Q: What does r²SCAN give for Ca$_2$Ag$_5$Ga$_3$ in Cmc2$_1$, orthorhombic?
A: The density of electronic states at ε$_F$ is 0.37 per eV per atom.

Task: estimate the HSE result for barium hexafluororhodate(IV) (BaRhF$_6$) in R-3, rhombohedral.
Answer: calculated minimum direct band gap 2.36 eV

Q: What does r²SCAN give for CaMg$_2$Zn$_2$Ga$_2$ in R-3m, rhombohedral?
A: The resistivity × MFP, worst axis is 31.2 ×10⁻¹⁶ Ω m².

Task: estimate the r²SCAN result for Sr$_3$In$_2$Ge$_4$ in C2/m, monoclinic.
Answer: Ge–Ge nearest-neighbor distance 2.66 Å, nearest-neighbour In–Ge distance 2.69 Å and nearest-neighbour Sr–Ge distance 3.07 Å